First-principles data

La$_3$Au$_3$Sb$_4$ in #220 by r2SCAN+rVV10 → ratio of bulk to shear moduli (K/G) 1.92, longitudinal wave velocity 3.83 km s⁻¹, v$_t$ 2.12 km s⁻¹, Debye sound velocity v$_D$ 2.36 km s⁻¹, θ$_D$ 237 K, theoretical minimum κ$_L$ 0.51 W/(m K)
Li$_3$NiFe$_3$O$_8$ in #166 by r2SCAN+U → ΔE$_f$ -1.69 eV/atom
YRuRh$_2$B in #123 by r2SCAN meta-GGA → imaginary part of the interband dielectric function at 0.5 eV 29, imaginary part of the interband dielectric function at 0.75 eV 29, imaginary part of the interband dielectric function at 1 eV 30, imaginary part of the interband dielectric function at 1.25 eV 21, imaginary part of the interband dielectric function at 1.5 eV 14, imaginary part of the interband dielectric function at 2 eV 18
C$_{10}$H$_{28}$Cl$_4$N$_4$O$_4$ in #2 by r2SCAN+rVV10 shifted to the HSE06 gap → zero-frequency electronic refractive index 1.60, high-frequency relative permittivity 2.57, n(589 nm) 1.62, optical birefringence (λ → ∞) 0.025, 589 nm birefringence 0.026, Abbe's number 62
Cs$_3$Cd$_4$F$_{12}$ in #229 by r2SCAN meta-GGA → EFG V$_{zz}$ (Cs) 0.96 ×10²¹ V/m², Cs quadrupolar asymmetry parameter η$_Q$ 0.00, magnitude of the Cs quadrupole coupling constant 0.080 MHz, highest Cs NQR frequency 0.017 MHz, EFG V$_{zz}$ (Cd) 1.06 ×10²¹ V/m², Cd quadrupolar asymmetry parameter η$_Q$ 0.00
Y4CoPt3 in Pmm2 by r2SCAN meta-GGA → mean net atomic charge of Y from Bader analysis 1.69 e, mean net atomic charge of Co from Bader analysis -1.13 e, mean net atomic charge of Pt from Bader analysis -1.87 e
Ba$_2$Bi$_2$S$_5$ in #12 by r2SCAN+rVV10 → conduction-band density-of-states effective mass 0.81 mₑ, electron effective density of states (Nc) at 300 K 1.8e+19 cm⁻³, energy distance from the lowest conduction band to the next 0.63 eV, effective mass (holes) 0.47 mₑ, density-of-states mass m$_d$* for holes 1.8 mₑ, valence band effective density of states N$_v$ at 300 K 5.8e+19 cm⁻³
BaLu$_2$O$_4$ in #62 by r2SCAN meta-GGA → shear modulus G 70.9 GPa, Young's modulus 181 GPa, negative ratio of transverse to axial strain 0.28, volumetric mass density 8.82 g/cm3, K 135 GPa, universal anisotropy index A^U 0.11